First-principles data

CsTaSBr$_4$ in C2, monoclinic, (100) facet, 11.3 Å slab; SCAN+rVV10; ionization potential: 6.90 eV
RbGaP in C2/m, monoclinic, (010) facet, 5.9 Å slab; rMS-RPBEl; ionization potential: 2.35 eV
Sr$_4$SbBr$_5$ in C2/m, monoclinic, (100) facet, 9.2 Å slab; optB86b-vdW; ionization potential: 3.85 eV
Cd$_5$ZnTe$_6$ in P31m, trigonal, (10$\bar{1}$0) facet, 13.6 Å slab; HSEsol; ionization potential: 5.80 eV